[rev-vdW-DF2] the reaction O2* → 2 O* on Rh(100) (remark: this method missed its lab check; it probably has a faster way to split; the saddle is mainly another motion than the bond's breaking): activation barrier from the adsorbed reactant = 0.05 eV, energy of the transition state relative to the gas-phase reactant = -1.89 eV
[RPBE on rescaled rev-vdW-DF2 geometries] Nb_Ir in IrAl(110) (Al/Ir-terminated, site depth 4.4 Å) (remark: the same calculation in rev-vdW-DF2 missed its lab check on pure metals): substitution energy (Nb taken from solid Nb, Ir returned to solid Ir) = 2.59 eV